compound & system & theory & remark & newly formed O–H bond distance in the product state [Å] \\
\hline
(101)-oriented α-cristobalite SiO$_{2}$ with 4.9 single surface silanol groups per square nanometer & etch step (*O)HfF3 + HF(g) + H2O(g) → *OH + HfF4(g) + H2O(g) (HF breaking the last Hf-O back bond, with H2O as the proton's relay; once the site has reacted with 2 HF; Hf in place of the reacting Si atom; the site also has a dative bond to *OH), simulation box with 1.63 nm² in-plane area & r²SCAN+rVV10 & the reference surface relaxed to a lower form & 0.97 \\